N2 Rh1 Zr4 in I4/mmm / r²SCAN, harmonic / min ω_opt(Γ) (r2SCAN, < 0 if imaginary) 75 cm-1 / frequency of the top phonon branch at Γ at the r2SCAN level, ignoring LO-TO splitting 479 cm-1 / lowest wavenumber of the cell-doubling phonons calculated with r2SCAN (negative if imaginary) 41 cm-1 / largest imaginary phonon frequency (r2SCAN, given as negative, 0 if none) 0 cm-1 / highest phonon frequency calculated with r2SCAN 517 cm-1 / phonon DOS centroid (r2SCAN) 248 cm-1